DFT results

| Crystal | Symmetry | System | Functional | Bader charge of Cr (in the lowest state) [e] | Magnetic moment of Cr (in the lowest state) [μB] | Relaxation volume (in the lowest state) [Å³] | Shortest Cr-O distance (in the lowest state) [Å] |
|---|---|---|---|---|---|---|---|
| IrO2 | P42/mnm | Cr migration by the vacancy mechanism, on Ir's site, paired with a vacancy of Ir | r2SCAN meta-GGA | 1.96 | 2.46 | -6.4 | 1.94 |